DFT results

| Formula | System | Functional | Remark | Base-10 logarithm of the oxidized-Ru-to-SiO<sub>2</sub> uptake rate ratio at 150 °C |
|---|---|---|---|---|
| disordered RuO2 layer on Ru(0001), with 3.8 OH per nm² (a model of ruthenium's native oxide) versus amorphous SiO2 with 4.1 OH per nm² | initial uptake of HfCl4 after the inhibitor acetic acid (100 Pa; a layer with a one-molecule gap in each cell wherever it stays), at 10 Pa precursor | transition-state theory on rev-vdW-DF2//r2SCAN+rVV10 (no better than guessing on published processes) | this method missed its lab check on sticking probabilities; first steps on ideal surfaces, not a film's selectivity; one patch of a glass that a learned potential made; the slab has a lower form; this approach missed its lab check on selectivity; uptake on SiO2 may be too low; uptake on oxidised Ru is rough | 1.4 |